crystal; symmetry; theory; result
RbMoO3F; P2; at 0 K, r2SCAN; "largest clamped Pockels coefficient r 66.54 pm/V; clamped n³r in the best direction 551.4 pm/V; largest clamped n³r over the permittivity along the field 21.17 pm/V"
Ba6Ti5GeO18; Amm2; at 0 K, r2SCAN+rVV10; "largest clamped Pockels coefficient r 43.20 pm/V; clamped n³r in the best direction 531.6 pm/V; largest clamped n³r over the permittivity along the field 7.35 pm/V"
KBiP2S6; P21; at 0 K, r2SCAN+rVV10; "largest clamped Pockels coefficient r 27.47 pm/V; clamped n³r in the best direction 448.4 pm/V; largest clamped n³r over the permittivity along the field 17.35 pm/V"
CsAgICl; Cmc21; at 0 K, r2SCAN; "largest clamped Pockels coefficient r 4.17 pm/V; largest clamped n³r 25.2 pm/V; largest clamped n³r over the permittivity along the field 2.51 pm/V"
ferroelectric lithium tantalate; R3c; at 0 K, r2SCAN; "largest clamped Pockels coefficient r 25.20 pm/V; clamped n³r in the best direction 252.9 pm/V; largest clamped n³r over the permittivity along the field 7.55 pm/V"
Na2Nb4O11; Cm; at 0 K, r2SCAN; "largest clamped Pockels coefficient r 57.22 pm/V; largest clamped n³r 604.6 pm/V; clamped n³r over the permittivity along the field in the best direction 14.20 pm/V"
HgCdSiTe4; P-421m; at 0 K, r2SCAN; "largest clamped Pockels coefficient r 10.78 pm/V; largest clamped n³r 267.4 pm/V; largest clamped n³r over the permittivity along the field 18.85 pm/V"
Ba2CdZnS4; Cm; at 0 K, r2SCAN+rVV10; "largest clamped Pockels coefficient r 5.12 pm/V; clamped n³r in the best direction 61.8 pm/V; largest clamped n³r over the permittivity along the field 3.64 pm/V"
WSb2O6; Pc; at 0 K, r2SCAN; "largest clamped Pockels coefficient r 17.19 pm/V; clamped n³r in the best direction 243.4 pm/V; largest clamped n³r over the permittivity along the field 6.90 pm/V"
gallium(III) telluride; Cc; at 0 K, r2SCAN; "largest clamped Pockels coefficient r 12.72 pm/V; largest clamped n³r 380.7 pm/V; clamped n³r over the permittivity along the field in the best direction 28.05 pm/V"
Na2CaTiO4; I-42m; at 0 K, r2SCAN; "largest clamped Pockels coefficient r 2.55 pm/V; largest clamped n³r over the permittivity along the field 1.91 pm/V; clamped n³r in the best direction 12.1 pm/V"
LaF3; P63cm; at 0 K, r2SCAN; "largest clamped Pockels coefficient r 0.56 pm/V; clamped n³r in the best direction 2.6 pm/V; largest clamped n³r over the permittivity along the field 0.18 pm/V"
LiVO3; R3c; at 0 K, r2SCAN+rVV10; "largest clamped Pockels coefficient r 19.52 pm/V; largest clamped n³r 237.8 pm/V; clamped n³r over the permittivity along the field in the best direction 15.86 pm/V"
MgHg2ZnS4; P-4m2; at 0 K, r2SCAN; "largest clamped Pockels coefficient r 10.07 pm/V; largest clamped n³r 157.2 pm/V; clamped n³r over the permittivity along the field in the best direction 10.64 pm/V"
Na2LiAlH6; Fm-3m; at 0 K, the Pockels tensor; "largest clamped Pockels coefficient r 0.00 pm/V; largest clamped n³r over the permittivity along the field 0.00 pm/V; clamped n³r in the best direction 0.0 pm/V"
KAlF4; Cm; at 0 K, r2SCAN; "largest clamped Pockels coefficient r 1.38 pm/V; clamped n³r in the best direction 3.5 pm/V; largest clamped n³r over the permittivity along the field 0.56 pm/V"
K3VTe2S2; Fmm2; at 0 K, r2SCAN+rVV10; "largest clamped Pockels coefficient r 12.44 pm/V; largest clamped n³r 151.0 pm/V; clamped n³r over the permittivity along the field in the best direction 17.21 pm/V"
sodium tin bromide; R3c; at 0 K, r2SCAN+rVV10; "largest clamped Pockels coefficient r 61.77 pm/V; largest clamped n³r 518.3 pm/V; clamped n³r over the permittivity along the field in the best direction 24.65 pm/V"
RbH2I2Br; Imm2; at 0 K, r2SCAN+rVV10; "largest clamped Pockels coefficient r 15.90 pm/V; largest clamped n³r 93.2 pm/V; clamped n³r over the permittivity along the field in the best direction 8.55 pm/V"
RbKTeSe2; Cm; at 0 K, r2SCAN; "largest clamped Pockels coefficient r 58.31 pm/V; clamped n³r in the best direction 1297.9 pm/V; largest clamped n³r over the permittivity along the field 64.60 pm/V"
CsNbB2O6; Cm; at 0 K, r2SCAN; "largest clamped Pockels coefficient r 17.24 pm/V; clamped n³r in the best direction 92.8 pm/V; largest clamped n³r over the permittivity along the field 10.65 pm/V"
cesium germanium iodide; R3m; at 0 K, r2SCAN+rVV10; "largest clamped Pockels coefficient r 65.09 pm/V; clamped n³r in the best direction 1158.9 pm/V; largest clamped n³r over the permittivity along the field 66.11 pm/V"
Ba3CaTi4O12; I4mm; at 0 K, r2SCAN; "largest clamped Pockels coefficient r 49.85 pm/V; clamped n³r in the best direction 570.1 pm/V; largest clamped n³r over the permittivity along the field 8.71 pm/V"
AlSb; F-43m; at 0 K, r2SCAN; "largest clamped Pockels coefficient r 2.21 pm/V; largest clamped n³r 71.9 pm/V; clamped n³r over the permittivity along the field in the best direction 6.24 pm/V"
CaNbO2F3; Cc; at 0 K, r2SCAN; "largest clamped Pockels coefficient r 28.37 pm/V; largest clamped n³r 183.5 pm/V; clamped n³r over the permittivity along the field in the best direction 4.16 pm/V"
Bi2GeO5; Cmc21; at 0 K, r2SCAN; "largest clamped Pockels coefficient r 9.96 pm/V; clamped n³r in the best direction 109.4 pm/V; largest clamped n³r over the permittivity along the field 2.90 pm/V"
(H3O)PbI3; P63; at 0 K, r2SCAN; "largest clamped Pockels coefficient r 5.52 pm/V; clamped n³r over the permittivity along the field in the best direction 2.73 pm/V; largest clamped n³r 48.1 pm/V"
Ca3Y(BO3)3; Cm; at 0 K, PBEsol; "largest clamped Pockels coefficient r 6.58 pm/V; largest clamped n³r 35.3 pm/V; largest clamped n³r over the permittivity along the field 1.78 pm/V"
silicon diselenide; I-42d; at 0 K, r2SCAN; "largest clamped Pockels coefficient r 3.85 pm/V; clamped n³r in the best direction 53.4 pm/V; largest clamped n³r over the permittivity along the field 6.86 pm/V"
NaZnNb3O9; Cc; at 0 K, r2SCAN; "largest clamped Pockels coefficient r 67.37 pm/V; clamped n³r in the best direction 763.1 pm/V; largest clamped n³r over the permittivity along the field 10.31 pm/V"
AgHg(CO3)F; P1; at 0 K, r2SCAN; "largest clamped Pockels coefficient r 6.37 pm/V; clamped n³r in the best direction 53.4 pm/V; largest clamped n³r over the permittivity along the field 4.77 pm/V"
alpha-spodumene (LiAlSi2O6); -; at 0 K, the Pockels tensor; "largest clamped Pockels coefficient r 0.00 pm/V; largest clamped n³r over the permittivity along the field 0.00 pm/V; clamped n³r in the best direction 0.0 pm/V"